First-principles data

Within RPBE ΔSCF on r2SCAN+rVV10 geometries, a surface Ti atom (bonded to 5 N, and to Cl of the adsorbate; 0.1 Å above the adsorbate-free surface's top heavy atom) beside adsorbed atomic Cl on bare, unpassivated (100) TiN (adsorption density 0.86 nm⁻²) (remark: its lab check passed, but had no case like this; its calibration, in a metal, may not carry over) is found to have a Ti 2p3/2 core-level binding energy relative to E$_{F}$ (calibrated against one experimental peak) of 455.20 eV.

fluorinated anatase TiO2(101), with 5.2 terminal F and 5.2 bridging F per nm² was studied in PBEsol ΔSCF on r2SCAN+rVV10 geometries (remark: its lab check passed, but had no case like this; its calibration, in a metal, may not carry over), where its titanium 2p3/2 ionisation energy (interior line, approx. 8 Å below the surface, relative to vacuum, calibrated against a single measured line) equals 464.58 eV.